DFT results

tetragonal Al5CuIr4 (space group P4/mmm) was studied in r2SCAN, where its V/N equals 13.3 Å3/atom.